DFT results

Q: What does PBEsol give for ScInN2 [R3m]?
A: The static permittivity is 12.6.

Task: estimate the PBEsol result for BCu2GaTe4 [No. 82] (remark: doubtful).
Answer: static permittivity 14.4

Q: What does PBEsol give for MgSe5Zn4 [No. 119] ((001) biaxial strain, ε = -4.5%)?
A: The static permittivity is 9.5.

Task: estimate the PBEsol result for F6HgSn [No. 148].
Answer: static permittivity 7.2

Q: What does PBEsol give for IO2PbSb [No. 63]?
A: The static permittivity is 27.5.

Q: What does SG4 give for ZnBeSe2 [I-42d]?
A: The static permittivity is 9.1.

Q: What does r2SCAN give for Al3As4Ga [No. 25]?
A: The static permittivity is 10.9.

Task: estimate the PBEsol result for Ba3Mg2S6Sr [No. 8].
Answer: static permittivity 13.8